orthorhombic As2 In3 P1 (Cmc21) by optB86b-vdW (remark: doubtful: it includes the strain energy of another functional's geometry) → heat of formation -0.17 eV atom⁻¹
tetragonal lead titanium tin oxide Pb3Ti2SnO9 (P4mm) by DFT-PBE (remark: doubtful: it includes the strain energy of another functional's geometry) → heat of formation -1.89 eV atom⁻¹
trigonal Mo1 S1 Se3 W1 (P3m1) by r2SCAN+rVV10 (remark: doubtful: it includes the strain energy of another functional's geometry) → heat of formation -0.75 eV atom⁻¹
monoclinic zirconium niobium tungsten carbide Zr2NbWC4 (C2/m) by DFT-PBEsol → heat of formation -0.65 eV atom⁻¹
Ga2AlN3 (P3m1), P3m1 order with 33% unlike pairs by DFT-PBE (remark: doubtful: it includes the strain energy of another functional's geometry) → heat of formation -0.79 eV atom⁻¹
orthorhombic Hf1 O4 S4 Ti3 (Cmmm) by r2SCAN+rVV10 (remark: doubtful: it includes the strain energy of another functional's geometry) → heat of formation -2.37 eV atom⁻¹
tetragonal copper silicide CuSi2 (I4/mcm) by DFT-PBEsol → heat of formation 0.18 eV atom⁻¹
hexagonal Re1 S2 Te2 W1 (P-6m2) by PBE+D3(BJ) → heat of formation -0.33 eV atom⁻¹
hexagonal niobium tin sulfide NbSn3S8 (P-6m2) by DFT (LDA) (remark: doubtful: it includes the strain energy of another functional's geometry) → heat of formation -0.46 eV atom⁻¹
rhombohedral C1 N4 Ti4 V1 (R3m) by PET-OMat-S (machine-learned potential) → heat of formation -1.49 eV atom⁻¹
HfNb3O8 (Cmmm) by LAK (remark: doubtful: it includes the strain energy of another functional's geometry) → heat of formation -3.06 eV atom⁻¹
rhombohedral indium gallium aluminum antimonide InGa4AlSb6 (R3) by DFT-PBEsol → heat of formation -0.10 eV atom⁻¹